Simulation summary

Rh2CoPtAl4 (space group R-3m), -1% equibiaxial strain in (0001) / HSE06 / calculated energy gap: 0.00 eV